Computed values

- melt-quenched amorphous InGaZnO₄ (quench rate 3 K/ps), 24 Ga atoms, sample 5, generated by quenching, no defect introduced: r2SCAN (remark: not checked against measurements; a learned potential made the glass) mean Ga 1s core-level binding-energy shift in the initial-state approximation for the 19 sites bonded to 4 O, with respect to the mean of all Ga sites 0.02 eV, mean Ga 1s core-level binding-energy shift in the initial-state approximation for the 4 sites bonded to 5 O, with respect to the mean of all Ga sites -0.10 eV
- W(110) (clean surface), surface W atom (bonded to 10 W, and to F of the adsorbate; 0.1 Å above the adsorbate-free surface's top heavy atom; one of 5 alike) beside reacted ClF3 (split into Cl (on W) and 3 × F (on W)), adsorbed at an areal density of 0.88/nm²: PBEsol ΔSCF on r2SCAN+rVV10 geometries (remark: its lab check passed, but had no case like this; other products may be lower) W 4f7/2 BE (vs. EF, one-point calibration to experiment) 31.38 eV, W 4f7/2 chemical shift referenced to the substrate's own W 4f7/2 line -0.01 eV
- S in place of one Si atom in the top plane of the Si-terminated TaSi2(10-12) surface, S relaxes off the site: rev-vdW-DF2 S z-coordinate relative to the top atoms of the clean slab (positive towards vacuum) 0.82 Å, deviation of the sulfur atom from the regular lattice position 1.79 Å, distance between S and the closest Ta atom 2.38 Å, S Bader charge -0.81 e, largest atomic displacement in the host lattice 0.17 Å
- one Mo atom on a free-standing trigonal-prismatic (1H) WSe₂ monolayer lacking one Se atom in the upper face and the Se atom directly beneath it: r2SCAN+rVV10 (remark: not checked against measurements; assumes that the spin changes freely; leaving the opening costs more) barrier to cross the sheet from its landing position 1.86 eV
- AlN(0001) with θ(NH₂) = 0.75 and θ(NH₃) = 0.25 per top-layer Al atom, reaction N-H* + Ru(PhEt)(Et-chd) → N-Ru(PhEt)(Et-chd·H)* (Ru(PhEt)(Et-chd) = (1-ethyl-1,4-cyclohexadiene)(ethylbenzene)ruthenium), at a gas pressure of 10 Pa, in a 1.00 nm² simulation cell: transition-state theory on optB88-vdW//r2SCAN+rVV10 (remark: r2SCAN+rVV10 missed its lab check on sticking probabilities; a lower path may exist; crowded by its periodic images; the polar slab has an unscreened field; with estimated vibrations) log10(k/s⁻¹) from the adsorbed state at 250 °C -15.7
- the reaction CH3F* → CH3* + F* on Si-terminated C49-TiSi2(021) (axes a < c < b): harmonic transition-state theory on RPBE//rev-vdW-DF2 lg(k_fwd/s⁻¹) at 200 °C 2.2, lg(k_fwd/s⁻¹) at 300 °C 4.0, lg(k_fwd/s⁻¹) at 400 °C 5.3, log10(k_rev/s⁻¹) at 300 °C, per site at unit coverages -12.2, log10 of the reaction probability per incident gas molecule at 300 °C -10.6
- 4H-SiC (P63mc), F on C's site, on the quasi-cubic site of C, net spin 1 μB at charge 0 and 0 μB at charge -1, in a metastable form at charge -1: HSE06 + one-dimensional multiphonon theory (remark: such values missed their lab check badly, and real capture can be far faster) direct nonradiative multiphonon electron capture cross section at room temperature, initial charge state 0 6.5e-16 cm², direct nonradiative multiphonon electron capture cross section at T = 150 K, initial charge state 0 2.8e-16 cm², direct nonradiative multiphonon electron capture cross section at T = 450 K, initial charge state 0 1e-15 cm², direct multiphonon electron capture coefficient at room temperature for the defect in charge state 0 1.3e-08 cm³/s, activation energy of the electron capture cross-section near 300 K, charge state 0 0.03 eV
- rocksalt-structured MgO/BeO superlattice with (110) interfaces, Pm structure, 7/1 cation layers per period, no external stress: DD-PBE0 on r2SCAN+rVV10 geometries (remark: not checked against measurements) computed energy gap 8.1 eV
- CoCp(CO)2 adsorbed on bare Mo(110), intact molecule, surface coverage 0.89 nm^-2: r2SCAN+rVV10 (remark: this method missed its lab check) binding energy to the surface (negative if bound) -4.54 eV
- N-substituted o-HfO₂ (Pca2₁, polar) with N on 9.38% of anion sites and compensating vacancies on 4.69% of O sites, stress-free Hf₃₂O₅₅N₆ cell, monodomain, 1 = long axis, 3 = polarization direction with fluorite as the nonpolar reference: PBEsol (remark: not checked against measurements) piezoelectric constant e33 -0.23 C/m², piezoelectric constant e31 -0.69 C/m², piezoelectric constant e32 -0.85 C/m², piezoelectric constant e15 0.02 C/m², piezoelectric constant e24 0.75 C/m²
- Si(111)-H surface (one H on each top Si atom) at an adsorbed HCl coverage of 5.2 per nm², 1.15 nm² supercell: rev-vdW-DF2//r2SCAN+rVV10 (remark: a rebuilt layer, which a real surface needn't reach; r2SCAN+rVV10 missed its lab check on level shifts) change in the vacuum level from the unmodified surface, with potentials aligned deep in the slab 0.61 eV
- amorphous SiO2 with 4.1 OH per nm², reaction C2H3O2* + H* → AcOH at a full inhibitor layer of acetic acid (bound by AcOH + OH* → C2H3O2* + H2O; 3.4 per nm²), 1.45 nm² cell: transition-state theory on optB88-vdW//r2SCAN+rVV10 (remark: r2SCAN+rVV10 missed its lab check on layers' densities and losses; one patch of a glass that a learned potential made; the slab has a lower form) kB T² d ln k_fwd/dT at 250 °C 1.29 eV, log10 of the forward rate constant in s⁻¹ at 250 °C 0.7, common logarithm of the rate coefficient for the reverse process (per second) at 250 °C 7.3, Arrhenius activation energy for desorption of the gaseous product at 250 °C 0.75 eV, log10 of the rate coefficient for desorption of the gaseous product in s⁻¹ at 250 °C 9.8
- reaction Rh(Me-amd)(CO)2(g) → Rh(s) + CH3NCCH2(g) + HCN(g) + 2 CO(g) + 3/2 H2(g), Me-amd: N,N'-dimethylacetamidinate: ωB97M(2) with measured sublimation enthalpies (remark: the same calculation in ωB97M-V missed its lab check) ΔH_rxn(298 K) 3.61 eV
- C_3≡Si• defect near the interface of SiO₂ on the polar faces of 4H-SiC, 0.8 Å into the 4H-SiC from interface 1, the Si face, (0001), of 4H-SiC against SiO2, total charge 0, reaction: Si-H + HF → Si-F + H2: HSE06 (remark: one path at one site in one model; not checked against measurements) forward reaction barrier 1.53 eV, Ea,rev 2.01 eV, ΔE_rxn -0.48 eV
- defect complex of an oxygen vacancy and an added nitrogen atom near the a-SiO₂/a-InGaZnO₄ heterointerface (model 2), in the amorphous InGaZnO₄, 0.5 Å away from interface 1: HSE06 (remark: one site in one model; a metastable level; includes a wider rearrangement of the stack; this method missed its lab check) +3/+2 CTL referenced to the VBM of amorphous InGaZnO₄ 1.00 eV, +2/+1 CTL referenced to the VBM of amorphous InGaZnO₄ 1.33 eV
- amorphous In-Zn oxide (In:Zn = 1:3), Zn atom (bonded to 4 O; 2.31 Å from the defect) at an O vacancy (charge +2; the missing O was bonded to 1 In and 3 Zn; nearest metals Zn at 2.0 Å, Zn at 2.3 Å, In at 2.6 Å, Zn at 2.7 Å and Zn at 3.3 Å): r2SCAN (remark: such values missed their lab check; a learned potential made the glass) ⁶⁷Zn quadrupole coupling C_Q (eQV_zz/h) 41.1 MHz, EFG asymmetry parameter η 0.56